DFT results

a shorted capacitor of tetragonal (P42/nmc) HfO2 (100) between Ta-ended TaN(111) electrodes, 8 cation planes thick, clamped to the polar phase's lattice, pseudocubic indices, fourfold axis in the plane along the polar phase's long axis, rock-salt TaN strained to fit the film, abrupt single-domain model
functional: PBEsol with a finer k-mesh on r2SCAN+rVV10 geometries
remark: not checked against measurements; an electrode reconstructed; an electrode reconstructed in the reference capacitor
energy difference ΔE with respect to the equivalent polar-film capacitor: 111 meV per formula unit